First-principles data

Within r²SCAN on an unrelaxed geometry taken from a crystal, gaseous V(C13H19)2 (C13H19 has SMILES C=C(C)[CH-]C1=CCC2CC1C2(C)C) (from the crystalline phase in P212121 with Z_prim = 8) is found to have an energy of the S = 3/2 state relative to the S = 1/2 state of 91 kJ/mol.